First-principles data

compound; case; functional; remark; result
isolated neutral Be–Zn atom pair; lowest-energy state found, with respect to the isolated atoms; scalar-relativistic r²SCAN; not checked against measurements; "E_int at R = 0.1 Å 8511.4 eV; E_int at R = 0.125 Å 5928.8 eV; E_int at R = 0.15 Å 4312.1 eV; E_int at R = 0.2 Å 2459.4 eV; E_int at R = 0.25 Å 1509.4 eV; E_int at R = 0.3 Å 986.9 eV"
isolated neutral Ti–Xe atom pair; lowest-energy state found, with respect to the isolated atoms; scalar-relativistic LDA; not checked against measurements; "E_int at R = 0.6 Å 1076.6 eV; E_int at R = 0.7 Å 636.8 eV; E_int at R = 0.8 Å 404.9 eV; E_int at R = 0.9 Å 269.5 eV; E_int at R = 1 Å 182.0 eV; E_int at R = 1.1 Å 122.2 eV"